Calculated properties

Crystal; Case; Theory; Remark; Result
rearranged form of amorphous Al2O3 with OH, then modified (added HF: 0.9 per nm²); recoil ejection of F from the surface, kick along the outward normal to the F atom, which has 1 F-Al bond to the surface and lies 0.72 Å below the highest atom, 1.11 nm² cell at 0 K, one trajectory after a recoil of 8.697 eV; r2SCAN molecular dynamics; a learned potential made the glass; "F height change z(5.89 fs) − z(0) 0.54 angstrom; F height change z(12.51 fs) − z(0) 1.07 angstrom; F height change z(18.81 fs) − z(0) 1.51 angstrom; F height change z(27.42 fs) − z(0) 2.03 angstrom; F height change z(37.92 fs) − z(0) 2.57 angstrom; F height change z(48.42 fs) − z(0) 3.04 angstrom"
F-modified Mo(100) (15.2 F nm⁻² added to the bare surface); recoil ejection of F from the surface, 0.79 nm² slab at 0 K, outermost F with 2 bonds to substrate Mo, launched at 4.841 eV along the outward normal, single run; r2SCAN molecular dynamics; -; "F height change z(7.97 fs) − z(0) 0.54 angstrom; F height change z(17.63 fs) − z(0) 1.06 angstrom; F height change z(28.24 fs) − z(0) 1.50 angstrom; F height change z(45.9 fs) − z(0) 2.01 angstrom; F height change z(72.05 fs) − z(0) 2.55 angstrom"
initially bare Al(110), then modified (added F: 1.1 per nm²); recoil ejection of F from the surface, kick along the outward normal to the F atom, which has 1 F-Al bond to the surface and is outermost, 0.90 nm² cell at 0 K, one trajectory after a recoil of 6.581 eV; r2SCAN molecular dynamics; the fragment may still share charge with the slab where its flight was stopped; F height change z(74.97 fs) − z(0) 3.56 angstrom
fluorinated monoclinic ZrO2(-111), with 18.0 F per nm²; recoil ejection of F from the surface, kick along the outward normal to the F atom, which has 1 F-Zr bond to the surface and is outermost, 1.33 nm² cell at 0 K, one trajectory after a recoil of 7.175 eV; r2SCAN molecular dynamics; -; "F height change z(6.56 fs) − z(0) 0.54 angstrom; F height change z(14.32 fs) − z(0) 1.07 angstrom; F height change z(22.14 fs) − z(0) 1.50 angstrom; F height change z(33.57 fs) − z(0) 2.03 angstrom; F height change z(47.31 fs) − z(0) 2.55 angstrom; F height change z(62.81 fs) − z(0) 3.07 angstrom"
amorphous InGaZnO4 slab, bare before 6.0 HF per nm² were added; recoil ejection of F from the surface, one trajectory following a 6.129 eV push of F directly away from the surface along its normal, 1 F-Zn and 1 F-In bonds holding it, 0.38 Å beneath the uppermost atom, 1.16 nm² cell at 0 K; r2SCAN molecular dynamics; "the fragment may still share charge with the slab where its flight was stopped; a learned potential made the glass"; F height change z(65.42 fs) − z(0) 3.53 angstrom